Computed values

one H₂ molecule on free-standing monolayer 1H-MoSe₂ with a single Se site vacant in the top layer (bond-broken, chemisorbed state) was studied in r2SCAN+rVV10 (remark: one such state, which may not be the lowest), where its height of its centre of mass above the sheet's mid-plane equals 0.57 Å, its lateral offset d∥ of the centre of mass relative to the defect centre equals 0.80 angstrom, its Bader charge of the molecule's atoms together equals -0.73 e, its d_min(H_mol–Mo_sheet) equals 1.86 angstrom, its H-H distance between the molecule's formerly bonded atoms equals 2.172 Å and its max. atomic displacement (sheet) equals 0.11 angstrom.